Simulation summary

1. the reaction Rh(CH2CHCHCH2)(Cp)* → Rh(CH2CHCCH2)(Cp)* + H* on Rh(111) precovered with 1.9 (Cp) per nm², 1.57 nm² cell: harmonic transition-state theory on rev-vdW-DF2 (remark: this method missed its lab check on clean surfaces' barriers; an adsorbate's ring lies on the surface, and has nearly left its metal; an adsorbed state may be short-lived; DFT didn't follow the whole path; may be too fast, as any rise to the separated fragments isn't counted) log₁₀ of the forward rate constant k<sub>f</sub> (s⁻¹) at 200 °C 6.2, log₁₀ of the forward rate constant k<sub>f</sub> (s⁻¹) at 300 °C 7.2, log₁₀ of the forward rate constant k<sub>f</sub> (s⁻¹) at 400 °C 8.0
2. decomposition of adsorbed Zn(C<sub>2</sub>H<sub>5</sub>)<sub>2</sub> to adsorbed Zn(C<sub>2</sub>H<sub>5</sub>) and adsorbed C<sub>2</sub>H<sub>5</sub> on Ru(0001) with 15.7 preadsorbed Zn atoms per nm², simulation cell of 1.02 nm² in the surface plane: harmonic transition-state theory on RPBE//rev-vdW-DF2 (remark: may be too fast, as any rise to the separated fragments isn't counted; the reactant is unbound in this method, so this means little) log₁₀ of the forward rate constant k<sub>f</sub> (s⁻¹) at 200 °C 8.8, log₁₀ of the forward rate constant k<sub>f</sub> (s⁻¹) at 300 °C 9.4, log₁₀ of the forward rate constant k<sub>f</sub> (s⁻¹) at 400 °C 9.7